Task: estimate the DFT-r2SCAN result for VFeNi2 in P4/mmm, No. 123.
Answer: permittivity at 633 nm (ε1) 0.65 and permittivity at 633 nm (ε2) 44